Simulation summary

Cs3Pt (Pnma), element: Pt / r2SCAN, with a core hole / mean E_B(Pt 4f7/2) with the core hole included 70.48 eV / maximum Pt 4f7/2 BE difference between sites 0.00 eV